Computed values

Mg30NiMnO32 (P4/mmm, no. 123) / HSE06 / sizes of the largest moments within atomic spheres (Mn) 4.18 μB / sizes of the largest moments within atomic spheres (Ni) 1.68 μB
Ag3CdCl8 (C2/m, no. 12) / HSE06 / sizes of the largest moments within atomic spheres (Ag) 0.42 μB / sizes of the largest moments within atomic spheres (Cl) 0.26 μB
BaSr2BiO6 (P21/c) / HSE06 / sizes of the largest moments within atomic spheres (O) 0.30 μB
LaFe2PaO8 (I-4m2, no. 119) / HSE06 / sizes of the largest moments within atomic spheres (Fe) 3.82 μB / sizes of the largest moments within atomic spheres (O) 0.14 μB
Sr3Cr2O8 (C2, no. 5) / HSE06 / sizes of the largest moments within atomic spheres (Cr) 0.77 μB
CrAmO3 (Pnma, no. 62) / HSE06 / sizes of the largest moments within atomic spheres (Am) 5.45 μB / sizes of the largest moments within atomic spheres (Cr) 2.41 μB
CrSnIrO6 (P42nm) / HSE06 / sizes of the largest moments within atomic spheres (Cr) 2.39 μB / sizes of the largest moments within atomic spheres (Ir) 0.84 μB / sizes of the largest moments within atomic spheres (O) 0.12 μB
Sr2MoO4 (Immm) / HSE06 / sizes of the largest moments within atomic spheres (Mo) 0.93 μB
K3AgMn2Br8 (P-3m1, no. 164) / HSE06 / sizes of the largest moments within atomic spheres (Mn) 4.36 μB
copper manganite (CuMn2O4) (Imma, no. 74) / HSE06 / sizes of the largest moments within atomic spheres (Mn) 4.01 μB / sizes of the largest moments within atomic spheres (Cu) 0.72 μB / sizes of the largest moments within atomic spheres (O) 0.12 μB
Ba4TiIrO8 (Cmmm) / HSE06 / sizes of the largest moments within atomic spheres (Ir) 0.49 μB
Nb2SeS3 (P3m1, no. 156) / HSE06 / sizes of the largest moments within atomic spheres (Nb) 0.52 μB